Calculated properties

HF with trifluoroacetic acid, 265 °C, 15000 Pa; PySCF (B3LYP, small basis) (remark: the pressure is the additive's, beside 1,000 Pa of HF); branching fraction of the additive-assisted channel in nitride etching: 0.84; saddle-point energy on oxide with the helper molecule: 0.11 eV; log₁₀ of the etch rate R_nitride in nm·min⁻¹: -1.25; log₁₀(selectivity for nitride): 2.49